DFT results

PET-OMat-S (machine-learned potential) run on CoPt2Ni in Cmmm (remark: not the ground state) finished: heat of formation = -0.09 eV atom⁻¹